When tetragonal Ti<sub>2</sub>Cd (space group I4/mmm) is calculated with r²SCAN, the lattice constant a is 2.841 Å and the lattice constant c is 13.507 Å. When it is measured, a = 2.865, c = 13.42 Å (MoSi2 type).

We ran CCSD(T)//ωB97X-D3(BJ) on the gas-phase dissociation SbO2Cl → SbOCl + O (remark: not checked against measurements) and found that its bond dissociation energy at 0 K is 2.29 eV.